a shorted capacitor of tetragonal (P4mm) PbZr0.5Ti0.5O3 (001) between SrO-ended SrNbO3(001) electrodes, 17 cation planes thick, ending in (Zr,Ti)O2, ordered alloy, cubic perovskite SrNbO3 strained to fit the film, abrupt single-domain model, planes counted from the interface that the polarization points away from by r2SCAN+rVV10 (remark: not checked against measurements) -> DOS(EF) of cation plane 13 0.52 per eV per cation, DOS(EF) of cation plane 14 0.11 per eV per cation, DOS(EF) of cation plane 15 0.82 per eV per cation, DOS(EF) of cation plane 16 0.25 per eV per cation, DOS(EF) of cation plane 17 1.1 per eV per cation
a shorted capacitor of tetragonal (P4mm) BaTiO3 (001) between Pd(001) electrodes, 16 cation planes thick, ending in TiO2 below and BaO above, fcc Pd strained to fit the film, abrupt single-domain model, polarized toward the top interface, planes counted from the interface that the polarization points away from by r2SCAN+rVV10 (remark: not checked against measurements) -> DOS(EF) of cation plane 13 0.00046 per eV per cation, DOS(EF) of cation plane 14 0.00011 per eV per cation, DOS(EF) of cation plane 15 0.010 per eV per cation, DOS(EF) of cation plane 16 0.018 per eV per cation